r2SCAN+rVV10 predicts that the originally bare (11̄02) face of alpha-Al₂O₃ after uptake of 6.6 HBr molecules per square nanometer (surface unit cell of 1.22 nm²) (remark: a rebuilt layer, which a real surface needn't reach; from a provisional projection) has a mean ICOHP of the intact back bonds to O before the modification (lifted surface Al bonded to 2 Br of the added atoms) of -6.09 eV and a mean ICOHP of the intact back bonds to O after the modification (lifted surface Al bonded to 2 Br of the added atoms) of -5.54 eV.